## atomic N adsorbed on bare β-Ga2O3(010), coverage 0.73 per nm²
r2SCAN+rVV10 results
remark: the surface is metastable, as it has a lower form; a bond of the surface opens
shortest N-Ga bond length between adsorbate and surface: 1.97 Å
shortest N-O bond length between adsorbate and surface: 1.33 Å